Computed values

We ran DFT-PBEsol on CaSrHf2O6 in P4/mmm and found that its ΔH_f is -3.3 eV/atom.